{"formula": "Ir₂ThGe₂", "sg": "I4/mmm", "xc": "DFT-r2SCAN", "density ρ [g/cm3]": 13.91, "energy above the lowest-energy combination of other phases [meV atom⁻¹]": 81, "cohesive energy (E_coh) [eV per atom]": 6.39, "DOS at EF [per eV per atom]": 0.39}